formula  space group  theory  remark  result
orthorhombic ordered V₃Mo₀.₅W₁.₅  Amm2, orthorhombic  r2SCAN  -  D(E) averaged from about 0.4 eV below to about 0.4 eV above E_F 1.028 states/eV per atom; ω_max(Γ) of the simulation cell 301.0 cm-1; mixing enthalpy with respect to I4/mmm V₃W₂ and I4/mmm V₃Mo₂ 1.155 meV per atom
InP  P-6m2  WC  doubtful: it includes the strain energy of another functional's geometry  relative energy vs. the sphalerite-type polymorph 344.4 meV per atom
monoclinic Sn₂SSeTe₂  Pm, monoclinic  r2SCAN+D3(BJ)  -  avg. NN distance at the Sn site (6 neighbors) 2.802 Å
tetragonal SnAg₂BeS₄  I4̄2m, tetragonal  PBEsol  -  lowest optical-branch frequency at the BZ center (negative for an imaginary mode) 50.40 cm-1; basal-plane (⊥ c) lattice thermal conductivity at T = 300 K 1.450 W m⁻¹ K⁻¹